We ran HSE06-D3(BJ)//r2SCAN+rVV10 on the ligand transfer F* + CCl4 → Cl* + CFCl3, which hands Cl to a top Si atom (originally bonded to 3 O and 1 F) on (101) surface of α-cristobalite SiO2 with 4.9 F/nm² (1.63 nm² cell) (remark: r2SCAN+rVV10 missed its lab check on barriers; the saddle may be that of another motion) and found that its barrier height measured from the adsorbed state is 2.51 eV, its transition state energy with respect to the separated reactants is 2.14 eV, its reverse barrier from the adsorbed products is 2.25 eV and its effective activation energy E_a,eff (largest uphill climb from any state to a later one, desorption included) is 2.51 eV.